SCAN gives the (001) surface of AgSbS2 (space group P2/c) (16.2 Å film) an electron affinity (EA) of 4.06 eV.

PET-MAD-S 1.6 (machine-learned potential) gives W3Mo3Al2 (space group R32) a single-crystal elastic constant C44 of 161.7 GPa, a Poisson's ratio νH in the Hill approximation of 0.220, an isotropic aggregate VP of 5.713 km/s, a transverse acoustic velocity vT in polycrystalline form of 3.423 km/s and a θD from the mean sound velocity of 453.9 K.